Calculated properties

rev-vdW-DF2 run on solid Mo(C11H19N2)2(NtBu)Cl2 (C11H19N2 has SMILES CC(C)(C)c1cc(C(C)(C)C)[n-]n1), disordered molecular crystal modeled as ordered, space group P21/c, 4 formula units in the primitive cell finished: d_avg(Mo–Cl) = 2.423 angstrom, d_avg(Mo–N) = 2.026 angstrom, shortest H···H contact between neighboring molecules = 2.13 angstrom, shortest C···H contact between neighbouring molecules = 2.72 angstrom, shortest Cl···H contact between neighbouring molecules = 2.91 angstrom